1. AlZnAg₃Mg in Cmcm: r2SCAN meta-GGA perceptual lightness L* 87, a* 1, b* value 2, chroma (C*ab) 2
2. Ru₂DySi₂ in I4/mmm: r2SCAN meta-GGA perceptual lightness L* 74, a* -3, b* value 8, chroma (C*ab) 8
3. ordered Ta₂.₅Nb₀.₅W₂ in P4/mmm: r2SCAN meta-GGA perceptual lightness L* 76, a* 3, b* value 1, chroma (C*ab) 3
4. Ru₂Mo in P6₃/mmc: r2SCAN meta-GGA perceptual lightness L* 87, a* 0.00, b* value 2, chroma (C*ab) 2
5. Cd₃Th in P6₃/mmc: r2SCAN meta-GGA perceptual lightness L* 83, a* -4, b* value 14, chroma (C*ab) 14
6. Ga₃Zn₄MgY₂ in P-4m2: r2SCAN meta-GGA perceptual lightness L* 78, a* 0.00, b* value 1, chroma (C*ab) 1
7. InNb₃Ta in C2/m: r2SCAN meta-GGA perceptual lightness L* 80, a* 0.00, b* value 4, chroma (C*ab) 4
8. PdScAs in P-62m: r2SCAN meta-GGA perceptual lightness L* 75, a* -5, b* value 6, chroma (C*ab) 7
9. Y₈NTe₄S₃ in R-3m: r2SCAN meta-GGA perceptual lightness L* 67, a* 3, b* value 14, chroma (C*ab) 14
10. TaPt9Cu2 in P4/mmm: r2SCAN meta-GGA perceptual lightness L* 86, a* -3, b* value 4, chroma (C*ab) 5
11. Ta₃ZrCa₄N₈ in R-3m: r2SCAN meta-GGA perceptual lightness L* 48, a* 4, b* value -14, chroma (C*ab) 15
12. Pa2N2Po in I4/mmm: r2SCAN meta-GGA perceptual lightness L* 65, a* -1, b* value -3, chroma (C*ab) 3